{"compound": "hexagonal SrHOI", "space_group": "P63mc, hexagonal", "method": "MACE-MPA-0 (machine-learned potential)", "formation energy per atom [eV per atom]": -2.01}
{"compound": "monoclinic ZrTaGe2Si2", "space_group": "C2/m, monoclinic", "method": "PET-OMAD-S (machine-learned potential)", "formation energy per atom [eV per atom]": -0.38}
{"compound": "hexagonal ScAgSn intermetallic", "space_group": "P-6m2, hexagonal", "method": "optB88-vdW", "formation energy per atom [eV per atom]": -0.42}
{"compound": "rhombohedral ordered AlP0.2Sb0.8", "space_group": "R3m, rhombohedral", "method": "DFT-LDA", "remark": "doubtful: it includes the strain energy of another functional's geometry", "formation energy per atom [eV per atom]": -0.18}
{"compound": "B3GaP4", "space_group": "P3m1", "method": "HSE", "remark": "doubtful: it includes the strain energy of another functional's geometry", "formation energy per atom [eV per atom]": -0.26}
{"compound": "orthorhombic ordered LaI2.5Br0.5", "space_group": "Amm2, orthorhombic", "method": "r2SCAN+D3(BJ)", "formation energy per atom [eV per atom]": -2.13}
{"compound": "In2AlSbAs2", "space_group": "P3m1", "method": "mBEEF", "remark": "doubtful: it includes the strain energy of another functional's geometry", "formation energy per atom [eV per atom]": -0.32}
{"compound": "rhombohedral ordered Mg0.5Zn0.5Se", "space_group": "R-3m, rhombohedral", "method": "WC", "formation energy per atom [eV per atom]": -0.87}